First-principles data

r2SCAN gives rhombohedral Eu1 S2 Sc1 (R-3m) a net magnetic moment of 0.00 μB/atom. r2SCAN+rVV10 predicts that NiPd3Te4 (I-42m) has a density of 8.34 g/cm³, a cohesive energy of 3.73 eV/atom and a states at Fermi level of 0.612 per eV per atom.